When an O atom (bonded to 1 In, 1 Ga and 1 Zn; 2.44 Å from the defect) at interstitial H (charge -1; as H on metal; nearest metals Ga at 1.6 Å, Ga at 1.8 Å, Ga at 2.8 Å, In at 3.0 Å and Ga at 3.2 Å) in amorphous In-Ga-Zn oxide (In:Ga:Zn = 1:2:1) is calculated with DFT (r2SCAN) (remark: not checked against measurements; a learned potential made the glass; usually not the lowest form at this charge; without the cell's charged background, about 0.2 eV higher per unit of positive charge; with the core hole its sign may differ), the ΔEB(O 1s, initial state) with respect to the pristine-film O average is -0.20 eV and the defect-induced initial-state shift in the O 1s binding energy of the same atom is -0.29 eV.